DFT results

When the Hf-V compound HfV in Pm$\bar{3}$m, cubic is calculated with PBEsol, the bulk elastic modulus is 106 GPa.

When the Sr-Al compound Sr$_{2}$Al$_{3}$ in Cmcm, orthorhombic is calculated with PBEsol, the bulk elastic modulus is 30 GPa.

When Ta2WCu in P4/mmm is calculated with PET-OMat-S (machine-learned potential), the bulk elastic modulus is 200 GPa.

When the Mn-Fe-Co-Ni compound MnFeCoNi in I$\bar{4}$m2, tetragonal is calculated with MACE-MPA-0 (machine-learned potential), the bulk elastic modulus is 128 GPa.

We ran SevenNet-l3i5 (machine-learned potential) on Mg$_{2}$VO$_{4}$ (magnesium vanadium oxide) in Fd$\bar{3}$m, cubic and found that its bulk elastic modulus is 152 GPa.

We ran PBEsol on C$_{2}$Hf$_{3}$Si in P6$_{3}$/mmc, hexagonal and found that its bulk elastic modulus is 191 GPa.

When Hf5TaC2 in P3m1 is calculated with PBEsol, the bulk elastic modulus is 151 GPa.

When CaFNSr in R3m, rhombohedral is calculated with PBEsol, the bulk elastic modulus is 65 GPa.

We ran PBEsol on CaCuAs (calcium copper arsenide) in P$\bar{6}$m2, hexagonal and found that its bulk elastic modulus is 72 GPa.

We ran PET-MAD-S 1.6 (machine-learned potential) on GeN$_{4}$Sn$_{2}$ in Imma, orthorhombic and found that its bulk elastic modulus is 194 GPa.

When Hf3TiSe8 in P1 is calculated with SevenNet-l3i5+D3(BJ) (machine-learned potential), the bulk elastic modulus is 67 GPa.

When Ta2Co3Cu3 in Cm is calculated with EAM (force field), the bulk elastic modulus is 194 GPa.

When EuAgCuGe$_{2}$ (europium silver copper germanide) in F222, orthorhombic is calculated with MACE-MPA-0 (machine-learned potential), the bulk elastic modulus is 68 GPa.

We ran MACE-MPA-0 (machine-learned potential) on Al$_{2}$Co$_{3}$GaMn$_{3}$Ta$_{3}$ in Imm2, orthorhombic and found that its bulk elastic modulus is 212 GPa.

We ran PET-OMAD-S (machine-learned potential) on BrCClN$_{2}$Pb$_{2}$ in Cm, monoclinic and found that its bulk elastic modulus is 33 GPa.

We ran MACE-MPA-0 (machine-learned potential) on the Ca-Sc-Ni compound CaSc$_{4}$Ni$_{5}$ in P4/mmm, tetragonal and found that its bulk elastic modulus is 92 GPa.

When the Ta-Pd compound Ta$_{8}$Pd in I4/mmm, tetragonal is calculated with EAM (force field), the bulk elastic modulus is 183 GPa.

When the Cr-Co-Ni-Pt compound Cr$_{2}$Co$_{2}$NiPt$_{3}$ in Fmmm, orthorhombic is calculated with r2SCAN (remark: doubtful: the cell isn't fully relaxed), the bulk elastic modulus is 102 GPa.

When K2ScSbTe4 in P2/m is calculated with PBEsol, the bulk elastic modulus is 31 GPa.

We ran PET-OMat-S (machine-learned potential) on Zr2CoNi in P21/m and found that its bulk elastic modulus is 140 GPa.

We ran PBEsol on CsK$_{2}$Pt$_{2}$RbTe$_{4}$ in C2, monoclinic and found that its bulk elastic modulus is 24 GPa.

When In$_{3}$GaN$_{4}$ (indium gallium nitride) in I$\bar{4}$2m, tetragonal is calculated with PBEsol, the bulk elastic modulus is 146 GPa.

We ran PBEsol on CsRb3Br4F4 in Amm2 and found that its bulk elastic modulus is 21 GPa.

When Lu5Sc3C6 in P1 is calculated with r2SCAN, the bulk elastic modulus is 105 GPa.

We ran PET-OMAD-S (machine-learned potential) on CHf$_{3}$P in Cmcm, orthorhombic and found that its bulk elastic modulus is 170 GPa.

We ran PET-OMAD-S (machine-learned potential) on C$_{2}$Hf$_{3}$N in P$\bar{3}$m1, trigonal and found that its bulk elastic modulus is 241 GPa.

We ran PET-OMat-S (machine-learned potential) on the Ba-Sr-Pd-Cd compound Ba$_{5}$SrPd$_{4}$Cd$_{4}$ in C2/m, monoclinic and found that its bulk elastic modulus is 28 GPa.

When HfZrTi$_{2}$As$_{2}$ (hafnium zirconium titanium arsenide) in Cmcm, orthorhombic is calculated with r2SCAN, the bulk elastic modulus is 148 GPa.

We ran PET-MAD-S 1.6 (machine-learned potential) on AgFRaS in P4/nmm, tetragonal and found that its bulk elastic modulus is 49 GPa.

When Cl$_{2}$O$_{6}$P$_{2}$Te in P$\bar{3}$, trigonal is calculated with SevenNet-0+D3(BJ) (machine-learned potential), the bulk elastic modulus is 9 GPa.

We ran PBEsol on HfTiTaPd in P4mm and found that its bulk elastic modulus is 162 GPa.

When K$_{5}$RbBr$_{6}$ (potassium rubidium bromide) in Cm, monoclinic is calculated with PET-OMAD-S+D3(BJ) (machine-learned potential), the bulk elastic modulus is 18 GPa.